Simulation summary

Ti (P63/mmc), B trapped at a vacancy, vacancies in equilibrium, under 1 bar each of B2H6 and H2, if no compound forms; r2SCAN+rVV10 on rescaled r2SCAN geometries (remark: not checked against measurements; beyond the dilute limit, so only a formal value); log10 of the solubility in B atoms per host atom (400 °C) 1.6; log10 of the solubility in B atoms per host atom (800 °C) 3.5